formula	symmetry	case	theory	remark	result
Ir	Fm-3m	random substitution of iridium by niobium, concentration of 12.0 per 100 host sites	r2SCAN on PBEsol geometries	-	density of states at the Fermi level 0.78 states/(eV atom)
hexagonal 2H-MoTe2 (P63/mmc) with Te sites 2.08% occupied by I (5.4×10²⁰ dopants/cm³)	-	ordered uncharged dopants in a bulk layered crystal, r2SCAN+rVV10-optimized lattice of the undoped material, spin-orbit effects ignored	r2SCAN on r2SCAN+rVV10 geometries	not checked against measurements	doping-induced valence band edge shift (aligned at the host cores) -0.020 eV; remaining spectral weight at the top of the valence band 99 %; fraction of the valence band edge state on iodine 0.1 %; EC(doped) − EC(undoped) with the host cores aligned -0.047 eV; unfolded weight at the conduction band edge Ec 93 %; atom-projected weight of I at the conduction band edge EC 1.7 %
reaction Ru(C6H6)(chd)* → Ru(chd)* + C6H6* on Ru(10-11)	-	chd: 1,3-cyclohexadiene	optB88-vdW//rev-vdW-DF2	the same calculation in rev-vdW-DF2 missed its lab check; the path may rise further; only an estimate, as no saddle converged; further bonds break past the saddle	activation energy (Ea) relative to the adsorbed reactant state 0.69 eV; ETS relative to the gas-phase reactant -1.19 eV
alpha-quartz GeO2	P3_121	F_O-H_i complex, charge +1, spin 1/2, about C1 symmetry, nucleus: O with 2 Ge at 1.76 Å, 1.76 Å from the atom with the most spin	DFT-HSE06	this charge is never the stable one	principal component of A(¹⁷O) with the smallest absolute value -36.6 MHz; ¹⁷O principal hyperfine coupling constant (middle by magnitude) -37.6 MHz; ¹⁷O principal hyperfine coupling constant (largest in magnitude) -95.4 MHz; core-polarisation term of the isotropic ¹⁷O HFCC 15.2 MHz